crystal & space group & theory & result \\
\hline
Ba3SnRuO7 & #107 & r²SCAN & m(Ru) 1.16 Bohr magnetons \\
Ge3Sb4O12 & #220 & r²SCAN & splitting of the top two valence bands 0.00 eV \\
Ca3Cu2Al7 & R-3m & r²SCAN & avg. Bader vol. (Ca) 14.3 Å^3; avg. Bader vol. (Cu) 23.1 Å^3; avg. Bader vol. (Al) 19.9 Å^3 \\
Na3AuS2 & #167 & r²SCAN & pressure derivative of the band gap 78.7 meV/GPa; calculated band-gap deformation potential dE_g/d ln V -2.36 eV; bulk modulus −V(∂P/∂V) 30.0 GPa \\
SrNi3(CO3)4 & #155 & HSE & maximum magnitude of the atomic-sphere moment μ(Ni) 1.74 Bohr magnetons \\
ordered CsBr0.25Cl0.75 & #221 & r²SCAN+rVV10 & Cs–Br nearest-neighbor distance 3.50 angstrom; Cs–Cl nearest-neighbor distance 3.50 angstrom \\
Ta4AuC3 & #194 & r²SCAN & ⟨q_Bader⟩(Ta) 1.77 e; ⟨q_Bader⟩(Au) -1.05 e; ⟨q_Bader⟩(C) -2.02 e \\
Ba2NbO3N & #71 & r²SCAN & C44 40.0 GPa; C55 40.4 GPa; C66 84.6 GPa \\